## amorphous InGaZnO4 (cooled at 270 K/ps), H atom (neighbours Ga at 1.60 Å (which has 3 O), In at 1.98 Å (4 O); nearest O at 2.51 and 2.56 Å) at an O vacancy holding one H (charge -1; as H on metal; the missing O was bonded to 2 In, 1 Ga and 1 Zn; nearest metals Zn at 1.8 Å, In at 1.8 Å, Ga at 1.9 Å, In at 2.7 Å and Ga at 3.3 Å)
HSE06 on r2SCAN geometries results
remark: such values missed their lab check, which had only other elements; a learned potential made the glass; it may ionize in a larger cell; metals trap two of the electrons, and in HSE06 such forms are almost never as stable as charge +1; includes a lasting rearrangement of the glass
²H quadrupolar coupling constant (C_Q): 0.088 MHz
asymmetry ηQ of the quadrupole coupling tensor: 0.12